r2SCAN+rVV10 run on MgZn(CN2)2 (R-3m, #166) finished: net magnetization = 0.00 μB/atom
r2SCAN+U run on Fe5O4(BO3)2 (P1, #1) finished: net magnetization = 0.24 μB/atom
HSEsol run on LiMg2GaS4 (I-4, #82) finished: net magnetization = 0.00 μB/atom
PBE run on LiBeH3 (C2/c, #15) finished: net magnetization = 0.00 μB/atom
r2SCAN run on AcCuSn (P-6m2) finished: net magnetization = 0.00 μB/atom
HSE06 run on CaAl2O(BO3)2 (R32, #155) finished: net magnetization = 0.00 μB/atom
PBE run on Cs3AgTe2 (Cmcm, #63) finished: net magnetization = 0.00 μB/atom
r2SCAN run on KPd2As2 (I4/mmm, #139) finished: net magnetization = 0.00 μB/atom
r2SCAN run on BPS4 (I222, #23) finished: net magnetization = 0.00 μB/atom
PBE run on MoF3 (R-3c, #167) finished: net magnetization = 0.00 μB/atom
PBE run on BaCuSn2 (Cmcm, #63) finished: net magnetization = 0.00 μB/atom
r2SCAN run on KBaF3 (R3c, #161) finished: net magnetization = 0.00 μB/atom
r2SCAN run on MnCo2H3 (I41/amd, #141) finished: net magnetization = 1.01 μB/atom
r2SCAN run on CaSbO2Cl (Pbcm) finished: net magnetization = 0.00 μB/atom
r2SCAN+rVV10 run on Hg4AsSeBr (R3m, #160) finished: net magnetization = 0.00 μB/atom
r2SCAN+rVV10 run on IrSbP (P21, #4) finished: net magnetization = 0.00 μB/atom
r2SCAN+U run on Ca2Fe2O5 (P4mm, #99) finished: net magnetization = 0.00 μB/atom
r2SCAN run on Ba2Nb3O9 (P4/mmm, #123) (remark: the magnetic order is undecided) finished: net magnetization = 0.00 μB/atom
HSEsol run on Li4GeSe4 (P-43m) finished: net magnetization = 0.00 μB/atom
r2SCAN+U+rVV10 run on MnInBr3 (Pnma, #62) finished: net magnetization = 0.00 μB/atom
optB86b-vdW run on Si4HBr (P3m1, #156) finished: net magnetization = 0.00 μB/atom
r2SCAN run on Y3Sn2Si (C2/m, #12) finished: net magnetization = 0.00 μB/atom
r2SCAN run on RbNaCrN2 (P-1, #2) finished: net magnetization = 0.00 μB/atom
HSEsol run on Cs2SnF6 (P-62m, #189) finished: net magnetization = 0.00 μB/atom
r2SCAN run on NpCoB4 (P6/mmm) finished: net magnetization = 0.00 μB/atom
r2SCAN+rVV10 run on KLiNiSe2 (I-4m2, #119) finished: net magnetization = 0.00 μB/atom
r2SCAN run on La3Ga (Pm-3m, #221) finished: net magnetization = 0.00 μB/atom
r2SCAN+U run on CdMn2O3 (P-3m1, #164) finished: net magnetization = 0.00 μB/atom
r2SCAN run on vacancy-ordered double perovskite Cs2SnBr6 (Fm-3m, #225) finished: net magnetization = 0.00 μB/atom
PBE run on Y8Si3I8 (R-3m) finished: net magnetization = 0.00 μB/atom
PBE run on Li6SrNiO6 (R-3m) finished: net magnetization = 0.00 μB/atom
r2SCAN run on CePd6Sb (P63/mmc, #194) (remark: the magnetic order is undecided) finished: net magnetization = 0.07 μB/atom